r2SCAN+rVV10 run on hydroxylated α-Al2O3(0001), with 15.3 bridging OH per nm², reaction O-H* + O-Al(OH)2* → (O)2Al(OH)* + H2O (condensation; following O-H* + AlMe3 → O-AlMe2* + CH4 and then O-AlMe2* + H2O → O-AlMe(OH)* + CH4 and then O-AlMe(OH)* + H2O → O-Al(OH)2* + CH4; the grafted Al is bonded to one O and one OH of the surface), 1.37 nm² cell finished: final length of the Al-O bond formed in the reaction = 1.74 Å
r2SCAN+rVV10 run on clean anatase TiO2(101), reaction AlMe2(OiPr) → AlMe(OiPr)* + Me* (dissociative adsorption), computational cell spanning 1.16 nm^2 finished: final length of the Al-O bond formed in the reaction = 1.82 Å, final length of the C-Ti bond formed in the reaction = 2.08 Å